## Mo2SSe2Te [P3m1]
PBE+D3(BJ) results
minimum optical phonon frequency ω<sub>min</sub> at the Γ point (imaginary modes negative): 31.26 cm^-1

## monoclinic hafnium oxide [P2<sub>1</sub>/c, #14]
PBE results
energy difference ΔE with respect to the fluorite structure: -89.82 meV/atom

## tetragonal AlCu<sub>2</sub>Se<sub>2</sub> [I4/mmm, #139]
BLYP results
electronic DOS in a window of about ±0.2 eV centered on the Fermi energy: 0.611 states/eV per atom

## orthorhombic AsO<sub>4</sub>Ta [Cmmm, #65]
PBEsol results
ΔH<sub>f</sub>: -2.0 eV per atom

## tetragonal Cd<sub>2</sub>SSe [P4/mmm, #123]
PBEsol results
remark: without LO-TO splitting
highest phonon wavenumber at q = 0 (without LO–TO splitting): 204 cm^-1

## cubic CoCu<sub>8</sub>Ni<sub>3</sub> [Pm-3m, #221]
SevenNet-l3i5 (machine-learned potential) results
isotropic shear modulus μ (Hill approximation): 1.97 GPa
polycrystalline Young's modulus (Hill): 5.88 GPa
elastic stiffness coefficient c<sub>11</sub>: 127.3 GPa
elastic stiffness coefficient c<sub>12</sub>: 125.0 GPa
elastic stiffness coefficient c<sub>44</sub>: 2.80 GPa
Voigt-Reuss-Hill Poisson ratio ν<sub>VRH</sub>: 0.492

## BiInSe3, sheet
PBE+SOC results
remark: doubtful
conduction band minimum below the vacuum level: 5.3 eV

## rhombohedral AgCuO<sub>6</sub>Ta<sub>2</sub> [R32, #155]
MACE-MPA-0 (machine-learned potential) results
isotropic shear modulus μ (Hill approximation): 74.14 GPa
polycrystalline Young's modulus (Hill): 196.2 GPa
elastic stiffness coefficient c<sub>11</sub>: 301.7 GPa
elastic stiffness coefficient c<sub>12</sub>: 128.8 GPa
elastic stiffness coefficient c<sub>13</sub>: 137.1 GPa
elastic stiffness coefficient c<sub>33</sub>: 259.2 GPa

## rhombohedral CGeSi<sub>2</sub> [R3m, #160]
GFN1-xTB (tight binding) results
total density of states (TDOS) at E<sub>F</sub>: 0.123 states/eV per atom

## Cs4Au6S5 [P31m], +1.5% biaxial strain in the (0001) plane
PBEsol+D3(BJ) results
remark: doubtful: it relaxed to a cell whose proportions differ from the given one's by over 8%
conduction-band effective mass: 0.70 mₑ

## cubic lanthanum zirconate (La<sub>2</sub>Zr<sub>2</sub>O<sub>7</sub>) [Fd-3m, #227]
r2SCAN0 results
calculated lowest direct bandgap: 6.712 eV

## monoclinic CoGe<sub>4</sub>Pt<sub>3</sub> [Pm, #6], +2.25% (001) biaxial strain
PBE results
remark: doubtful: the average over energy may be far from the value at the Fermi level itself, and can even change the other way
electronic DOS in a window of about ±0.2 eV centered on the Fermi energy: 0.368 states/eV per atom

## rhombohedral C<sub>3</sub>Ge<sub>2</sub> [R-3m, #166]
PBEsol results
mean atomic volume: 10 Å3/atom

## trigonal As<sub>2</sub>Na<sub>2</sub>S<sub>6</sub>Sn [P-3, #147]
SevenNet-0 (machine-learned potential) results
bulk modulus B: 21 GPa

## orthorhombic O<sub>4</sub>PtRu [Cmmm, #65], +1.5% strain along [010], no Poisson relaxation
PBE results
electronic DOS in a window of about ±0.2 eV centered on the Fermi energy: 0.624 states/eV per atom

## cubic Ni<sub>2</sub>Sc [Fd-3m, #227]
r2SCAN results
remark: without LO-TO splitting
highest phonon wavenumber at q = 0 (without LO–TO splitting): 330 cm^-1

## HfZr3S8 [I-42m]
PBEsol results
conduction-band effective mass: 0.22 mₑ

## ψ-Au<sub>3</sub>In<sub>2</sub>, +1% (0001) biaxial strain
r2SCAN results
mean atomic volume: 21 Å3/atom

## monoclinic CdSe<sub>3</sub>TeZn<sub>3</sub> [Cm, #8], uniaxial strain ∥ [010]: -2.4%
HSE06@PBE results
calculated lowest direct bandgap: 1.063 eV

## tetragonal CoFeMn [I4mm, #107], uniaxial strain ∥ [100]: +2%
PBE results
total magnetic moment per atom: 2.1 μB/atom

## trigonal N<sub>6</sub>Nb<sub>2</sub>Ta<sub>3</sub>V [P3, #143], +2.4% (0001) biaxial strain, out-of-plane dimension fixed
r2SCAN results
avg. NN distance r<sub>NN</sub>: 2.100 Å
minimum distance from Nb to its nearest neighbors: 2.077 Å
distance from Nb to its farthest first-shell neighbor: 2.189 Å

## trigonal GeS<sub>3</sub>SeSn [P3m1, #156], fixed TiSnS<sub>3</sub>Se cell
PBE+D3(BJ) results
calculated lowest direct bandgap: 0.795 eV

## trigonal As<sub>2</sub>GaIn [P3m1, #156]
PW91 results
mean atomic volume: 27 Å3/atom

## hexagonal Co<sub>6</sub>TaV [P-6m2, #187], at 12 gigapascals
PBEsol results
mean atomic volume: 11 Å3/atom